Computed values

α-cristobalite SiO₂(101) slab bearing 4.9 single silanols (≡Si-OH) per square nanometer of surface, band of the O-H stretch of weakly hydrogen-bonded OH bonded to Si (3 modes per cell) at the reacting site after the step O-SiMe3* + Si2Cl6 → O-Si(SiCl3)Cl2* + SiMe3Cl (earlier: SiMe3(NMe2) binds at O-H and loses NMe2 as HNMe2; SiCl3 = trichlorosilyl), cell area 1.6 nm² / r2SCAN+rVV10 (remark: such values missed their lab check in r2SCAN+rVV10; the product may have lower forms; rough for a hydrogen-bonded group) / anharmonic wavenumber (Morse estimate) 3560 cm-1
β-Si₃N₄(0001) covered with NH₂ (6.0 nm⁻²) and NH (6.0 nm⁻²), band of the antisymmetric N-H stretch of weakly hydrogen-bonded NH2 bonded to Si (one mode per cell) at the reacting site after the step N-H* + N-Hf(NH2)3* → (N)2Hf(NH2)2* + NH3 (earlier: HfCl4 binds at N-H and loses Cl as HCl, then NH3 replaces the grafted group's Cl with NH2, releasing HCl (three times)), cell area 1.5 nm² / r2SCAN+rVV10 (remark: such values missed their lab check in r2SCAN+rVV10; the product may have lower forms; rough for a hydrogen-bonded group) / anharmonic wavenumber (Morse estimate) 3457 cm-1